DFT results

DFT (r2SCAN) predicts that SrCaN2 (space group C2/m) has a mass density of 3.25 g/cm³, an E_hull (compound itself excluded from the hull) of 5 meV/atom and a cohesive energy of 4.15 eV per atom.
DFT (PBEsol) gives TaAlB4 (space group P6/mmm) a mass density of 7.92 g/cm³, an E_hull (compound itself excluded from the hull) of 31 meV/atom and a DOS at the Fermi level of 0.13 per eV per atom.